DFT results

cubic-derived (Fm-3m) HfO<sub>2</sub> (111) film with 5 layers of metal ions and vacuum on both sides, at +1.5% biaxial strain, bare, held to its symmetry; r2SCAN on r2SCAN+rVV10 geometries (remark: not checked against measurements; keeps its phase only while its symmetry is held); surface energy per unit area (mean of both faces, relative to the equally strained crystal) 1.2 J/m^2; energy relative to the unstrained bulk monoclinic (P21/c) phase 592.3 meV per cation; absolute difference in E<sub>vac</sub> between the top and bottom surfaces 0.00 eV
Li adatom defect in free-standing monolayer MoSe<sub>2</sub> (2H phase); rev-vdW-DF2 (remark: such values missed their lab check); (+/0) CTL above the VBM 1.12 eV; (+/0) CTL below the CBM 0.37 eV; ε(+1/0) − E<sub>vac</sub> -4.41 eV
zinc-blende GaAs (F-43m), Y on Ga's site, neutral; PBEsol (remark: from a small supercell, whose images affect the defect strongly); direction-independent on-site spring constant k of yttrium 9.8 eV/Å²
a-Si<sub>3</sub>N<sub>4</sub> surface bearing 4.3 NH<sub>2</sub> groups and 4.3 NH groups per nm², MoF6 adsorbed on a full inhibitor layer of acetic acid (bound by AcOH + NH2* → C2H3O2* + NH3; 4.3 per nm²), A = 1.16 nm² per cell; transition-state theory on r2SCAN+rVV10 (remark: not checked against measurements; one patch of a glass that a learned potential made; the slab has a lower form; with estimated vibrations); E<sub>a</sub>(molecular desorption, 400 °C) in the Arrhenius rate law 0.45 eV; log10(A<sub>des</sub> / s⁻¹) for molecular desorption at 400 °C 15.3; log10 of the first-order rate constant for molecular desorption in s⁻¹ at 250 °C 11.0; log10 of the first-order rate constant for molecular desorption in s⁻¹ at 400 °C 12.0; log10 of the first-order rate constant for molecular desorption in s⁻¹ at 550 °C 12.6
a-In-Ga-Zn-O (In:Ga:Zn = 3:1:2) containing an H_i defect, Δμ = 0 relative to ½H<sub>2</sub>, E<sub>F</sub> = CBM, sample 2 with 168 atoms; r2SCAN (remark: a learned potential made the glass; not checked against measurements; includes a lasting rearrangement of the glass); formation energy at the energetically preferred site for a hydroxyl beside a pair of trapped electrons, net charge -1 0.45 eV
a-InGaO (In:Ga = 1:2), Ga atom (neighbours O at 1.79, 1.80, 1.93 and 1.96 Å; nearest metal Ga at 3.05 Å; 2.15 Å from the defect) at an O vacancy (charge +2; the missing O was bonded to 1 In and 2 Ga; nearest metals In at 1.9 Å, Ga at 2.0 Å, Ga at 2.1 Å, In at 3.3 Å and In at 3.4 Å); HSE06 on r2SCAN geometries (remark: such values missed their lab check; a learned potential made the glass; includes a lasting rearrangement of the glass; the sign means little, as η is near 1); ⁷¹Ga quadrupolar coupling constant C_Q 29.1 MHz; electric field gradient asymmetry parameter 0.90
amorphous SiO<sub>2</sub> film surface with an areal OH density of 4.1/nm², MoO2Cl2 adsorbed on a full inhibitor layer of 1,2,4-triazole (bound by triazole + OH* → C2H2N3* + H2O; 3.4 per nm²), less one molecule per cell,, 10 Pa gas pressure, 1.45 nm² cell; transition-state theory on rev-vdW-DF2//r2SCAN+rVV10 (remark: not checked against measurements; one patch of a glass that a learned potential made; the slab has a lower form; with estimated vibrations); log10 of the equilibrium fractional coverage by the intact molecule at 400 °C, ignoring reactions -6.6
the gas-phase addition MoO2I2 + BH3 → MoH(O)(BH2O)I2; ωB97X-D3(BJ); ΔS<sub>rxn</sub> at 298 K and 1 bar -129.5 J/(mol K); zero-point energy correction to the reaction enthalpy 10.3 kJ mol⁻¹
rutile-phase TiO<sub>2</sub>, (110) film strained 50% of the way to the lattice of MoO2, space group Imma, the ideal rutile cell's axes a ≤ b; r2SCAN+rVV10 (remark: not checked against measurements); lattice parameter a 4.666 angstrom; length of lattice vector b 4.666 angstrom; length of lattice vector c 2.866 angstrom; unit-cell volume per formula unit (V/Z) 31.19 Å3; maximum lattice angle deviation from 90° 1.2 degrees
the reaction Si2H6* → 2 SiH3* on Mo(110) precovered with 3.6 Br per nm², 1.12 nm² cell; harmonic transition-state theory on rev-vdW-DF2 (remark: this method missed its lab check on clean surfaces' barriers; an adsorbed state may be short-lived; only an estimate, as no saddle converged; further bonds break past the saddle); log₁₀(k_−1/s⁻¹), reverse step, per site with θ = 1 for each reacting adsorbate, T = 300 °C -6.8
polar orthorhombic Hf<sub>0.5</sub>Zr<sub>0.5</sub>O<sub>2</sub> (space group Pca2_1) with 12.5% of the cations replaced by Nb and 6.25% of the anions replaced by N, stress-free, single Hf<sub>14</sub>Zr<sub>14</sub>Nb<sub>4</sub>O<sub>60</sub>N<sub>4</sub> special quasirandom structure, lowest-barrier path found without constraints for polarization reversal in 32 formula units; HSE06 on r2SCAN+rVV10 geometries; theoretical band gap E<sub>g</sub> (at the transition state) 3.9 eV
OH adspecies on the Si termination of tetragonal MoSi<sub>2</sub>(112); r2SCAN+rVV10//rev-vdW-DF2 (remark: the same calculation in rev-vdW-DF2 missed its lab check); ΔE<sub>form</sub> (ref. H<sub>2</sub>O(g) and H<sub>2</sub>(g)) -1.47 eV
gas-phase dissociative electron attachment e⁻ + W(tBu)Cl5 → W(tBu)Cl4⁻ + Cl; ωB97M-V//ωB97X-D3(BJ) (remark: not checked against measurements; far from the other functionals); minimum energy thermochemically required for the reaction at 0 K -1.38 eV
sinoite (N<sub>2</sub>OSi<sub>2</sub>), oxygen-on-nitrogen antisite defect, ground-state configuration in each charge state; DD-r2SCAN (remark: not checked against measurements); P<sub>min</sub> (q = -1, E<sub>F</sub> at VBM), lowest principal value of the elastic dipole tensor P<sub>ij</sub> (P > 0 for expansion) -10.3 eV; middle principal elastic dipole moment at charge -1, Fermi level at VBM (sign convention: positive expands the crystal) 2.6 eV; P<sub>max</sub>(q = -1, E<sub>F</sub> = E<sub>VBM</sub>), largest eigenvalue of the elastic dipole tensor (positive = expansion) 12.0 eV
pyrochlore Bi<sub>2</sub>Ir<sub>2</sub>O<sub>7</sub>, r2SCAN-relaxed structure; HSE06; ρ₀λ product (constant mean free path approximation) 23.0 ×10⁻¹⁶ Ω m²
4H-CSi, oxygen replacing carbon, 4H, hexagonal C site, charge state +1, 1 unpaired electron; r2SCAN; off-centre shift of oxygen relative to the lattice site 0.44 angstrom